Computed values

When Sr2Ti2Bi2OF2 (space group I4/mmm) is calculated with TPSS (remark: doubtful: it includes the strain energy of another functional's geometry), the formation energy from the elements is -2.2 eV/atom. We ran PET-OMAD-S (machine-learned potential) on ScAsS2 (space group C2/c) and found that its formation energy from the elements is -1.0 eV/atom. When Ta4ZnPbC2 (space group P-6m2) is calculated with PET-OMAD-S (machine-learned potential), the formation energy from the elements is -0.3 eV/atom. We ran MACE-MPA-0 (machine-learned potential) on CaLaFe4Ge4 (space group P4/mmm) (remark: doubtful: it relaxed to a cell whose proportions differ from the given one's by over 8%) and found that its formation energy from the elements is -0.4 eV/atom. We ran PET-OMAD-S (machine-learned potential) on Sb2InSn (space group P4/mmm) and found that its formation energy from the elements is 0.0 eV/atom. We ran DFT-HSE06 on TaCu (space group P2_1/m) and found that its formation energy from the elements is 0.2 eV/atom. When Ba3La6CoCu2 (space group P-31c) is calculated with MACE-MPA-0 (machine-learned potential), the formation energy from the elements is 0.0 eV/atom. We ran DFT-r2SCAN on KRbSn2O3 (space group R-3m) and found that its formation energy from the elements is -1.6 eV/atom. When Nb2Sn3Ge (space group Fdd2) is calculated with DFT-PBEsol, the formation energy from the elements is -0.2 eV/atom. We ran DFT-PBEsol on Be2Mg5ZnS8 (space group C2) and found that its formation energy from the elements is -1.2 eV/atom. When MoVPt2Se8 (space group P2/m) is calculated with DFT-HSE06 (remark: doubtful: it includes the strain energy of another functional's geometry), the formation energy from the elements is -0.5 eV/atom. We ran DFT-r2SCAN on TiAu6Pb (space group C2/m) and found that its formation energy from the elements is -0.2 eV/atom.